defect complex of an oxygen vacancy and an added nitrogen atom near the a-Al$_2$O$_3$/a-InGaZn$_4$O$_7$ heterointerface (z = 1.9 Å into amorphous Al$_2$O$_3$, with z = 0 at interface 1) was studied in HISS (remark: one site in one model; a lower structure may be missing; includes a wider rearrangement of the stack; its depth differs with its charge; not checked against measurements), where its energy required to remove the N atom to a free neutral atom at fixed defect charge +2 equals 0.49 eV.
A surface Ru atom (bonded to 6 Al and 4 Ru, and to W of the adsorbate; 0.1 Å above the adsorbate-free surface's top heavy atom) beside reacted WF6 (split into F4W (on Al and Ru) and 2 × F (on Al and Ru)) on bare (110) face of RuAl (coverage = 1.00/nm2) was studied in PBEsol ΔSCF on r2SCAN+rVV10 geometries (remark: its lab check passed, but had no case like this; its calibration, in a metal, may not carry over; other products may be lower), where its Ru 3d5/2 core-level binding energy relative to E$_F$ (calibrated against one experimental peak) equals 279.40 eV.
The reaction N-H* + SiMe3(NHSiMe3) → N-SiMe2(NHSiMe3)* + CH4 (first ligand exchange) on β-Si3N4(0001) with 6.0 NH2 and 6.0 NH per nm² (1.50 nm² cell) was studied in HSE06-D3(BJ)//r2SCAN+rVV10 with a ωB97M-V cluster correction (remark: r2SCAN+rVV10 missed its lab check on barriers), where its ΔE‡ relative to the adsorbed reactants equals 2.39 eV, its energy of the activated complex with the isolated reactants taken as zero equals 1.71 eV, its reverse energy barrier from the product state before desorption equals 3.33 eV and its overall kinetic barrier (largest E$_{later}$ − E$_{earlier}$ over all pairs of states, counting desorption) equals 2.39 eV.
Within transition-state theory on r2SCAN+rVV10, the reaction Ru(EtCp)2 → C14H17Ru* + H* (by C-H scission, on the surface's metal atoms; Ru(EtCp)2 = bis(ethylcyclopentadienyl)ruthenium) at a full inhibitor layer of acetic acid (bound by AcOH → C2H3O2* + ½ H2; 5.6 per nm²), less one molecule per cell, on bare TiN(100) (1.78 nm² cell, gas at 10 Pa) (remark: not checked against measurements; assumes that the H is carried off; its electronic state is in doubt; no saddle was found; other bonds change too; the products lie above the transition state; with estimated vibrations) is found to have a log10 of the net rate per site in s⁻¹ at 150 °C, ignoring competing reactions of -5.3, a log10 of the net rate per site in s⁻¹ at 250 °C, ignoring competing reactions of -3.9 and a log10 of the net rate per site in s⁻¹ at 350 °C, ignoring competing reactions of -3.4.
Within r2SCAN+rVV10, SiMe4 adsorbed on bare monoclinic ZrO2(-111) (coverage 0.75 per nm², intact) is found to have a Q$_{Bader}$(adsorbate), net of 0.02 e and a ΔE$_{vac}$ on adsorption of -0.43 eV.
Within rev-vdW-DF2 on r2SCAN+rVV10 geometries, the reaction Si-Si + H2 → Si-H + H-Si of one molecule with one Si-Si bond in hydrogenated amorphous silicon, with 10% H (modelled as H12Si108) (at one 2.37 Å bond picked for a low transition state, with the attacked Si bonded to 4 Si, and the leaving Si to 4 Si at angles of 84°, 121° and 131° to the bond) (remark: barely checked against measurements; a learned potential made the glass; other bonds change too; probably about 0.2 eV too low, to judge by coupled cluster on molecules; the highest of 2 saddles; a higher saddle may lie on the way) is found to have an activation energy relative to the molecule's lowest-energy state next to the bond of 0.86 eV.
Within B2GP-PLYP-D3(BJ)//ωB97X-D3(BJ), gaseous FeF(CO)4 (name: tetracarbonylfluoroiron) (remark: not checked against measurements) is found to have a vertical ionization potential of 9.12 eV and an EA_vert of 2.29 eV.
the gas-phase dissociation Zn(OSiMe3) → Zn + OSiMe3 was studied in CCSD(T)//ωB97X-D3(BJ) (remark: not checked against measurements), where its bond dissociation energy at 0 K equals 2.22 eV.
A surface Zn atom (bonded to H and 3 O; 0.9 Å below the adsorbate-free surface's top heavy atom) beside intact adsorbed SiHCl3 on bare amorphous InGaZnO4 (coverage 0.86 per nm²) was studied in HSE06 ΔSCF on r2SCAN+rVV10 geometries (remark: its lab check passed, but had no case like this; one small patch, and a learned potential made the glass; partly dissociated, with a bond stretched by over 18%; its calibration, in a metal, may not carry over; at best metastable, as a reacted form is lower), where its zinc 2p3/2 ionisation energy referred to the adsorbate-free surface's vacuum level after calibration against a single measured line equals 1028.61 eV.
Within r2SCAN, Rh$_\text{Hf}$ in monoclinic hafnia (P2$_1$/c, No. 14) (N↑ − N↓ equivalent to 0 μB at q = -3 and 1 μB at q = -4, higher-lying local minimum at q = -3) (remark: one charge is never the lowest (negative U)) is found to have a configuration coordinate displacement ΔQ for the -3/-4 transition of 3.73 amu^½ Å and a peak atomic displacement for the -3/-4 charge-state pair of 0.52 Å.
wurtzite AlN with Ca on 4.17% of the cation sites and Ti on 4.17% of the cation sites (stress-free, one quasi-random Al44Ca2Ti2N48 cell, lowest unconstrained path found for polarization reversal in 48 formula units) was studied in LDA (remark: not checked against measurements), where its activation barrier for ferroelectric switching equals 81.9 meV per formula unit.
a shorted W(110)/t-ZrO$_2$(100) (P42/nmc)/W(110) capacitor (8 cation planes thick, clamped to the polar phase's lattice, pseudocubic indices, fourfold axis in the plane along the polar phase's long axis, bcc W strained to fit the film, abrupt single-domain model) was studied in r2SCAN+rVV10 (remark: not checked against measurements), where its energy difference ΔE with respect to the equivalent polar-film capacitor equals 45 meV per formula unit and its part of the energy relative to the polar capacitor that comes from the two interfaces and the field equals 0.12 J/m².
gaseous InF(OH)2 was studied in PBE0-D3(BJ), where its magnitude of the dipole moment equals 0.11 D, its HOMO eigenvalue equals -9.16 eV, its calculated E$_{gap}$ (HOMO-LUMO) equals 6.73 eV, its ZPE equals 73.7 kJ/mol, its standard molar entropy at 298 K equals 331 J/(mol K) and its ω of the strongest IR band (harmonic) equals 312 1/cm.
an isolated pair of neutral Ag and La atoms (lowest electronic state found, relative to the separate atoms) was studied in scalar-relativistic Hartree-Fock (remark: not checked against measurements), where its interatomic potential at 0.8 Å equals 723.4 eV, its interatomic potential at 0.9 Å equals 453.0 eV, its interatomic potential at 1 Å equals 282.8 eV, its interatomic potential at 1.1 Å equals 177.9 eV, its interatomic potential at 1.2 Å equals 114.1 eV and its interatomic potential at 1.3 Å equals 74.69 eV.
Within DD-r2SCAN, P$_\text{O}$ in corundum (aluminum oxide) (N↑ − N↓ equivalent to 0 μB at q = +3 and 1 μB at q = +2, higher-lying local minimum at q = +2) (remark: it has rearranged away from the named sites; one charge is never the lowest (negative U)) is found to have a (3+/2+) defect level above the top of the valence band of 5.71 eV and a (3+/2+) defect level below the bottom of the conduction band of 4.44 eV.
Within r2SCAN-D4//ωB97X-D3(BJ), the gas-phase dissociative electron attachment e⁻ + ZrCl2(OtBu) → ZrCl2 + OtBu⁻ (remark: not checked against measurements) is found to have a thermodynamic energy threshold E$_{thr}$ at 0 K of 3.54 eV.
Within r2SCAN-D4//ωB97X-D3(BJ), the splitting of a free ScCl$_2$I molecule into neutral ScCl$_2$ and I fragments (remark: not checked against measurements) is found to have a bond dissociation energy at 0 K of 3.81 eV.
Within ωB97X-D3(BJ), the gas-phase reaction HfI4 + cyclo[OSiH2OSiH2OSiH2OSiH2] → Hf(OSiH2OSiH2OSiH2OSiH2I)I3 (second reactant: a molecular model of a siloxane ring of four Si; surface modeled: silica) (remark: the new group bends back onto the metal, which a surface may not allow; the bond is only partly broken in the product) is found to have a reaction entropy ΔS$_r$ (298 K, 1 bar) of -179.2 J/(mol K) and a zero-point energy correction to the reaction enthalpy of 1.1 kJ/mol.
an extra Rh atom in organosilicate glass (SiCOH) with one methyl group to each Si (charge 0, mean over cells' lowest sites) was studied in DD-PBE0 on r2SCAN geometries (remark: not checked against measurements; the glass is a bond-switching model), where its insertion energy relative to an isolated Rh atom equals -1.00 eV.
Mg$_3$Au (P-3c1, No. 165) (at the r2SCAN equilibrium geometry) was studied in r2SCAN + SOC + Boltzmann transport with a constant mean free path (remark: not checked against measurements), where its transverse ordinary magnetoresistance Δρ/ρ$_0$ (three-axis mean, B × mean free path = 100 T·nm) equals 7.5 %, its transverse ordinary magnetoresistance Δρ/ρ$_0$ (three-axis mean, B × mean free path = 1000 T·nm) equals 100 %, its orbital LMR at B × MFP = 100 T nm (mean of three axes) equals 4.2 % and its orbital LMR at B × MFP = 1000 T nm (mean of three axes) equals 36 %.
the gas-phase dissociative ionization e⁻ + TiHCl → TiCl⁺ + H + 2 e⁻ was studied in CCSD(T)//ωB97X-D3(BJ) (remark: not checked against measurements), where its thermodynamic energy threshold E$_{thr}$ at 0 K equals 9.89 eV.
Within ωB97X-D3(BJ), gaseous Ir(MeCp)(CO)2 (name: dicarbonyl(methylcyclopentadienyl)iridium) is found to have a Hirshfeld charge on Ir of 0.04 e, a methylcyclopentadienyl ligand charge (Hirshfeld) of 0.06 e and a Hirshfeld partial charge on each coordinated CO of -0.05 e.
the acac-release step BHOC(CH$_3$)(CHC(CH$_3$)(O))* ⟶ acac* + BH* at the Mo(111) surface (acac: acetylacetonate) was studied in rev-vdW-DF2 (remark: this method missed its lab check; the barrier may be too low, as DFT didn't follow the whole path), where its energy barrier for the surface reaction from the adsorbed initial state equals 0.69 eV.
one CO molecule on suspended single-layer h-BN with a tetravacancy (one N plus its three neighbors) whose 6 edge atoms are substituted with O (activated complex for permeation) was studied in r2SCAN+rVV10, where its COM–sheet midplane separation equals 0.17 Å, its in-plane distance from the molecule's centre of mass to the defect centre equals 0.01 Å, its acute angle between the line from the molecule's O to its C and the sheet's normal equals 2 degrees, its Bader charge q of the molecule equals -0.01 e, its minimum distance between C of the molecule and O of the sheet equals 2.70 Å and its shortest distance from the molecule's O to the sheet's O equals 2.61 Å.
Within rev-vdW-DF2, the surface reaction SiFI3* → SiFI2* + I* on the Ni-terminated δ-Ni2Si(100) surface (axes b < a < c) is found to have a transition-state Si–I bond length for the bond being broken of 2.67 Å, a modulus of the imaginary harmonic frequency of the transition structure on a rigid slab of 39 1/cm, a total net Bader charge of the adsorbed species in the TS geometry of -0.16 e and a ZPE correction to the forward barrier of -0.03 eV.
an isolated neutral Ga–Os atom pair (lowest-energy state found, with respect to the isolated atoms) was studied in scalar-relativistic Hartree-Fock (remark: not checked against measurements), where its interatomic potential at 0.35 Å equals 8167.2 eV, its interatomic potential at 0.4 Å equals 5543.8 eV, its interatomic potential at 0.45 Å equals 3898.3 eV, its interatomic potential at 0.5 Å equals 2804.2 eV, its interatomic potential at 0.6 Å equals 1474.3 eV and its interatomic potential at 0.7 Å equals 804.6 eV.
Within r2SCAN, wurtzite GaN with Sc on 25% of the cation sites ((0001) film at +3% biaxial strain, one quasi-random Ga36Sc12N48 cell, uniform polarization reversal through the layered hexagonal structure) (remark: the same calculation in r2SCAN+rVV10 missed its lab check; real films switch at far lower fields) is found to have a theoretical intrinsic coercivity from the steepest slope of the polarization-reversal path, forward of 21.1 MV/cm and an intrinsic E$_c$ from the steepest slope of the path (backward) of 21.0 MV/cm.
the gas-phase ligand exchange Cu(iPr-amd) + SiH3N(CH3)2 → Cu(N(CH3)2) + SiH3N(C(CH3)(NCH(CH3)2))(CH(CH3)2) (iPr-amd: N,N'-diisopropylacetamidinate) was studied in PW6B95-D3(BJ)//ωB97X-D3(BJ) (remark: not checked against measurements), where its molar reaction enthalpy Δ$_r$H at T = 298 K equals 81.1 kJ/mol.
the gas-phase dissociation EtSH⁻ (in loosely held pieces) → C2H5⁻ + SH (parent molecule: ethanethiol) was studied in ωB97M-V//ωB97X-D3(BJ) (remark: not checked against measurements; the ion is at best metastable), where its 0 K dissociation energy equals 2.69 eV.
Within DD-r2SCAN, Re$_\text{Si}$ in zincblende Si$_{0.5}$Ge$_{0.5}$ (F-43m, No. 216) (ordered alloy, total magnetic moment 1 μB for q = 0 and 0 μB for q = -1) (remark: such values missed their lab check) is found to have a vertical emission energy for radiative capture of an electron by the defect in charge state 0 of 0.62 eV, an E$_{opt}$ (vertical), electron photoionization to the conduction band from charge -1 of 0.72 eV, an E$_{em}$ for hole capture at q = -1 (vertical, if radiative) of 0.38 eV and a vertical optical ionization energy, hole to the valence band, initial charge state 0 of 0.47 eV.
Within HSE06, Na on C's site in 4H-SiC (P63mc) (4H polytype, hexagonal (h) C site, charge +3, Na relaxed off the site, like an interstitial beside a vacancy) (remark: from a small supercell, whose images affect the defect strongly) is found to have a Na···C contact distance for the 3rd to 4th closest of the C atoms adjacent to Na or to its site before relaxation of 2.45 Å, a Na–C stretching force constant for the 3rd to 4th nearest C among the neighbors of Na and of its initial site of 1.4 eV/Å², a sodium–silicon separation for the 4th closest Si in the combined coordination environment of Na and its unrelaxed site of 3.07 Å and a radial force constant for the 4th shortest Na–Si contact (counting Si atoms neighbouring Na or its unrelaxed site) of 1.0 eV/Å².
MoCl3 adsorbed on Si-terminated tetragonal MoSi2(112) was studied in detailed balance with unit sticking on r2SCAN+rVV10//rev-vdW-DF2 (remark: the same calculation in rev-vdW-DF2 missed its lab check on binding energies; some starts fell apart, so it may be short-lived), where its desorption rate constant at 200 °C, log10(k/s⁻¹) equals -31.9, its desorption rate constant at 300 °C, log10(k/s⁻¹) equals -23.2 and its desorption rate constant at 400 °C, log10(k/s⁻¹) equals -17.1.